Simulation summary

HSE run on BaCo2F6 [P-31m] finished: high-frequency dielectric constant ε_∞ = 2.17, refractive index = 1.47, optical anisotropy Δn = 0.016, normal-incidence reflectance below the band gap = 0.037, electronic polarizability = 9.49 Å³ per formula unit
HSE run on LaNb3O9 [P21/m, No. 11] finished: high-frequency dielectric constant ε_∞ = 5.06, refractive index = 2.25, optical anisotropy Δn = 0.156, normal-incidence reflectance below the band gap = 0.148, electronic polarizability = 23.5 Å³ per formula unit
r²SCAN run on sodium yttrium borohydride [Cmcm, No. 63] (remark: has imaginary modes) finished: high-frequency dielectric constant ε_∞ = 2.38, refractive index = 1.54, optical anisotropy Δn = 0.010, normal-incidence reflectance below the band gap = 0.046, electronic polarizability = 17.4 Å³ per formula unit, highest infrared-active longitudinal optical mode frequency = 2589 1/cm
r²SCAN run on BiGa2S4 [P4/nnc, No. 126] finished: high-frequency dielectric constant ε_∞ = 6.34, phonon contribution to the static permittivity = 8.23, refractive index = 2.52, optical anisotropy Δn = 0.035, normal-incidence reflectance below the band gap = 0.186, electronic polarizability = 26.7 Å³ per formula unit